Calculated properties

[r²SCAN] a-GaZnO (Ga:Zn = 1:2), Ga atom (bonded to 4 O at 1.79 to 1.88 Å), quenched structure 3, no defects (remark: such values missed their lab check; a learned potential made the glass; the sign means little, as η is near 1): ⁷¹Ga quadrupole coupling constant (C_Q) = -14.3 MHz, quadrupole asymmetry parameter η = 0.96
[HSE06 on r²SCAN geometries] a-InGaO (In:Ga = 1:2), Ga atom (bonded to 4 O at 1.81 to 1.90 Å), quenched structure 3, no defects (remark: such values missed their lab check; a learned potential made the glass): ⁷¹Ga quadrupole coupling constant (C_Q) = 22.0 MHz
[LAK on r²SCAN geometries] a-GaZnO (Ga:Zn = 5:1), Ga atom (bonded to 4 O; 3.12 Å from the defect) (the lower in coupling of 2 such) at an O vacancy holding one H (charge -1; as H on metal; the missing O was bonded to 2 Ga and 1 Zn; nearest metals Ga at 1.6 Å, Ga at 1.6 Å, Zn at 2.3 Å, Ga at 2.9 Å and Ga at 3.1 Å) (remark: such values missed their lab check; a learned potential made the glass; metals trap two of the electrons): ⁷¹Ga quadrupole coupling constant (C_Q) = -10.5 MHz
[r²SCAN] non-crystalline Ga₂O₃, Ga atom (bonded to 4 O at 1.80 to 1.86 Å), quenched structure 7, no defects (remark: such values missed their lab check; a learned potential made the glass): ⁷¹Ga quadrupole coupling constant (C_Q) = -17.6 MHz, quadrupole asymmetry parameter η = 0.60
[LAK on r²SCAN geometries] a-InGaO (In:Ga = 2:1), Ga atom (bonded to 4 O; 3.19 Å from the defect) at an O vacancy holding one H (charge +1; as H on metal; the missing O was bonded to 1 In and 2 Ga; nearest metals In at 1.6 Å, Ga at 1.9 Å, Ga at 3.2 Å, In at 3.2 Å and Ga at 3.3 Å) (remark: such values missed their lab check; a learned potential made the glass; includes a lasting rearrangement of the glass): ⁷¹Ga quadrupole coupling constant (C_Q) = -21.0 MHz
[HSE06 on r²SCAN geometries] amorphous InGaZnO_x (In/Ga/Zn molar ratio 1/4/1), Ga atom (bonded to 5 O; 3.96 Å from the defect) at an O vacancy holding one H (charge -1; as H on metal; the missing O was bonded to 1 In, 1 Ga and 2 Zn; nearest metals Zn at 1.9 Å, Zn at 2.0 Å, Ga at 2.2 Å, In at 2.2 Å and Ga at 3.4 Å) (remark: such values missed their lab check; a learned potential made the glass; metals trap two of the electrons, and in HSE06 such forms are almost never as stable as charge +1; includes a lasting rearrangement of the glass; the sign means little, as η is near 1): ⁷¹Ga quadrupole coupling constant (C_Q) = 7.9 MHz
[r²SCAN] amorphous Ga-Zn oxide (Ga:Zn = 2:1), Ga atom (bonded to 4 O; 3.34 Å from the defect) at an O vacancy holding one H (charge -1; as H on metal; the missing O was bonded to 2 Ga and 1 Zn; nearest metals Ga at 1.8 Å, Ga at 1.9 Å, Ga at 3.1 Å, Ga at 3.1 Å and Zn at 3.3 Å) (remark: such values missed their lab check; a learned potential made the glass; metals trap two of the electrons): ⁷¹Ga quadrupole coupling constant (C_Q) = -6.1 MHz, quadrupole asymmetry parameter η = 0.89
[HSE06 on r²SCAN geometries] amorphous InGaZnO_x (In/Ga/Zn molar ratio 1/3/6), Ga atom (bonded to 4 O at 1.84 to 1.89 Å), quenched structure 5, no defects (remark: such values missed their lab check; a learned potential made the glass): ⁷¹Ga quadrupole coupling constant (C_Q) = 21.6 MHz
[r²SCAN] amorphous InGaZnO_x (In/Ga/Zn molar ratio 1/2/1), Ga atom (bonded to 4 O; 3.79 Å from the defect) at an O vacancy (charge +2; the missing O was bonded to 2 In, 1 Ga and 1 Zn; nearest metals In at 2.3 Å, In at 2.5 Å, Ga at 2.5 Å, Zn at 2.5 Å and In at 3.3 Å) (remark: such values missed their lab check; a learned potential made the glass): ⁷¹Ga quadrupole coupling constant (C_Q) = 13.4 MHz, quadrupole asymmetry parameter η = 0.68
[HSE06 on r²SCAN geometries] amorphous InGaZnO_x (In/Ga/Zn molar ratio 3/2/1), Ga atom (bonded to 5 O at 1.86 to 2.21 Å), quenched structure 3, no defects (remark: such values missed their lab check; a learned potential made the glass): ⁷¹Ga quadrupole coupling constant (C_Q) = 18.6 MHz
[HSE06 on r²SCAN geometries] amorphous InGaZnO_x (In/Ga/Zn molar ratio 5/1/3), Ga atom (bonded to 6 O at 1.88 to 2.22 Å), quenched structure 6, no defects (remark: such values missed their lab check; a learned potential made the glass): ⁷¹Ga quadrupole coupling constant (C_Q) = 21.1 MHz
[HSE06 on r²SCAN geometries] a-InGaO (In:Ga = 1:5), Ga atom (bonded to 5 O at 1.84 to 2.28 Å), quenched structure 7, no defects (remark: such values missed their lab check; a learned potential made the glass): ⁷¹Ga quadrupole coupling constant (C_Q) = -26.4 MHz
[r²SCAN] a-InGaO (In:Ga = 1:1), Ga atom (bonded to 4 O; 2.40 Å from the defect) at interstitial H (charge -1; as a hydroxyl; nearest metals Ga at 2.4 Å, Ga at 2.6 Å, Ga at 2.6 Å, In at 2.7 Å and In at 3.4 Å) (remark: such values missed their lab check; a learned potential made the glass; metals trap two of the electrons, and in HSE06 such forms are almost never as stable as charge +1): ⁷¹Ga quadrupole coupling constant (C_Q) = 12.3 MHz, quadrupole asymmetry parameter η = 0.32
[r²SCAN] a-InGaO (In:Ga = 3:1), Ga atom (bonded to 4 O at 1.83 to 1.87 Å), quenched structure 5, no defects (remark: such values missed their lab check; a learned potential made the glass): ⁷¹Ga quadrupole coupling constant (C_Q) = 11.9 MHz, quadrupole asymmetry parameter η = 0.66
[r²SCAN] amorphous InGaZnO4 (cooled at 3 K/ps), Ga atom (bonded to 4 O; 3.06 Å from the defect) at an O vacancy with one H 2.2 Å away (charge -1; as H on metal; the missing O was bonded to 2 Ga and 1 Zn; the metals nearest to the vacant site are Ga at 1.6 Å, Ga at 1.6 Å, Zn at 2.1 Å, Ga at 3.2 Å and Zn at 3.4 Å) (remark: such values missed their lab check; a learned potential made the glass; metals trap two of the electrons, and in HSE06 such forms are almost never as stable as charge +1; the sign means little, as η is near 1): ⁷¹Ga quadrupole coupling constant (C_Q) = -14.5 MHz, quadrupole asymmetry parameter η = 0.92
[LAK on r²SCAN geometries] amorphous InGaZnO_x (In/Ga/Zn molar ratio 10/1/1), Ga atom (bonded to 4 O and 1 H; to 4 O without the defect; 1.83 Å from the defect) at an O vacancy with one H 3.3 Å away (charge -1; as H on metal; the missing O was bonded to 2 Ga and 1 Zn; the metals nearest to the vacant site are Ga at 1.6 Å, In at 2.0 Å, Ga at 2.2 Å, Zn at 3.3 Å and In at 3.7 Å) (remark: such values missed their lab check; a learned potential made the glass; it may ionize in a larger cell; metals trap two of the electrons, and in HSE06 such forms are almost never as stable as charge +1; includes a lasting rearrangement of the glass): ⁷¹Ga quadrupole coupling constant (C_Q) = -6.2 MHz